| Compound | Space group | System | Method | Remark | Result |
|---|---|---|---|---|---|
| TiSiC2 | P3m1 | Sb substituting for Si (site 1 of 2), 1 in 8 | LAK | doubtful: it includes the strain energy of another functional's geometry | substitution energy 2.60 eV |
| orthorhombic PtTiSi2 | No. 31 | (100)-oriented surface, 4.0 Å film | DFT (r2SCAN) | - | work function Φ 4.65 eV |
| hexagonal MoSeTe | No. 186 | neutral point defect V_Mo, 24-atom cell | rev-vdW-DF2 | - | average outward breathing displacement of the defect's nearest neighbours -0.048 Å; largest host-atom relaxation distance 0.092 Å |
| monoclinic In2Sc2YN5 | No. 12 | (110)-oriented surface, 9.4 Å film | rev-vdW-DF2 | - | E_vac − E_CBM 3.69 eV |
| TaNb2N3 | R32 | - | PET-MAD-S 1.6 (machine-learned potential) | - | heat of formation -1.37 eV/atom |
| tetragonal SrBaO2 | No. 123 | (110)-oriented surface, 8.2 Å film | optB88-vdW | doubtful: it includes the strain energy of another functional's geometry | specific surface energy 0.59 J/m² |
| rhombohedral ZnCdSe2 | No. 160 | (11-20)-oriented surface, 6.1 Å film | DFT (LDA) | - | specific surface energy 0.47 J/m² |
| CdAs | Pbca | (001) surface, 8.0 Å film | rev-vdW-DF2 | - | IP 4.81 eV |